Simulation summary

Formula & Symmetry & System & Functional & Remark & Result \\
\hline
Al(OH)₃ & P2₁2₁2₁, orthorhombic & valence-band holes & r²SCAN with spin–orbit coupling & The holes are so heavy that they may hop rather than move in bands, which the calculation assumes & Seebeck coefficient S at T = 300 K and doping concentration 1e+18 cm⁻³ 824 μV K⁻¹; Seebeck coefficient S at T = 300 K and doping concentration 1e+19 cm⁻³ 625 μV K⁻¹; Seebeck coefficient S at T = 300 K and doping concentration 1e+20 cm⁻³ 428 μV K⁻¹; Seebeck coefficient S at T = 300 K and doping concentration 1e+21 cm⁻³ 233 μV K⁻¹ \\
In₇S₁₀ (indium sulfide) & R32, rhombohedral & T = 600 K & r²SCAN+rVV10 & - & cubic force at classical thermal amplitudes (% of harmonic) 27; four-phonon percentage of the total scattering rate of heat-carrying phonons 27; off-diagonal contribution to lattice thermal conductivity in percent 33 \\